| Crystal | Method | VRH shear modulus G [GPa] | E_Hill [GPa] | Elastic tensor component C11 [GPa] | Elastic tensor component C12 [GPa] | Elastic tensor component C44 [GPa] | ν (Hill average) |
|---|---|---|---|---|---|---|---|
| rock salt CdO | r2SCAN | 53.28 | 142.8 | 222.3 | 112.7 | 52.30 | 0.341 |